Calculations on SrAl2P2 (space group R-3m) with OFR2 (remark: doubtful: the gap is so narrow that the bands may be inverted) yield a mean electron effective mass of 0.36 electron masses. With WC, we obtain for ordered K0.5Na0.5TaO3 (space group No. 225) a mean electron effective mass of 0.39 electron masses. Calculations on LuTaS4 (space group C2/c) with r2SCAN yield a mean electron effective mass of 0.46 electron masses. With HSE06, we obtain for Al1 Ga1 S5 (space group No. 82) a mean electron effective mass of 0.60 electron masses. Calculations on SrPb4Se2S3 (space group Immm) with GAM (remark: doubtful) yield a mean electron effective mass of 0.42 electron masses. With PBEsol, we obtain for ordered Mg0.25Zn0.75S0.5Te0.5 (space group No. 160) a mean electron effective mass of 0.13 electron masses. With r2SCAN, we obtain for ordered Zn0.5Cd0.25Hg0.25S0.75Se0.25 (space group No. 38) a mean electron effective mass of 0.12 electron masses. With r2SCAN, we obtain for ordered OsSi0.75Ge0.25 (space group No. 146) a mean electron effective mass of 1.54 electron masses.